With r2SCAN, we obtain for the (210) surface of Ta8Nb3W2 (space group P-1) a surface formation energy of 2.6 J m⁻².
Calculations on NaAlW₂O₈ (space group P2/c, No. 13) with r²SCAN+U yield a bulk modulus K of 108 GPa.
With r2SCAN, we obtain for ErNiSi (space group Pnma) an E_f of -0.9 eV/atom.
Calculations on a (103)-oriented LaNi₂Al₅ surface (space group Immm, No. 71) with the study of adsorption in HSE06+D4 (starting from r²SCAN's structures) yield an E_ads of COOH (HSE06+D4) of -1.92 eV, a HSE06-D4 relative adsorption energy ΔΔE_ads(COOH − HCOO) of 0.92 eV and an E_ads of HCOO (HSE06+D4) of -2.84 eV.
Calculations on CaMg₂Sc₂O₆ (space group Cmcm, No. 63) with r2SCAN yield an E_f of -3.4 eV/atom.
Calculations on a neutral O monovacancy in Li₄MnW₃O₁₂ (space group P1, No. 1) with r²SCAN+U yield a change in total cell magnetization due to one vacancy of 0.00 Bohr magnetons.
Calculations on NaAu₂Al₂ (space group P4/nmm, No. 129) with r2SCAN yield an E_f of -0.4 eV/atom.
Calculations on Ag2SnSeS2 (space group Cmc21) with HSE06+D3 yield a theoretical bandgap energy of 1.1 eV.